Simulation summary

InScO3 [R3c] | LDA | arithmetic mean of the Voigt and Reuss shear moduli 74.42 GPa | VRH Young's modulus 197.5 GPa | C11 316.2 GPa | C12 168.8 GPa | C13 131.3 GPa